Calculated properties

1T'-TaTe2 (C2/m), La substituting for Ta (site 2 of 2), 11.1% La
functional: r2SCAN+D3(BJ)
remark: doubtful: the cells may differ in a second way, such as a distortion that only some of them made, so their differences needn't come from the stated change
unit-cell edge length a: 15.02 Å
cell length b: 3.763 Å
lattice constant c: 9.419 Å
relative change in volume per atom: 5.226 %

AlPdZr2 (P4/mmm)
functional: r²SCAN
unit-cell edge length a: 3.037 Å
lattice constant c: 8.055 Å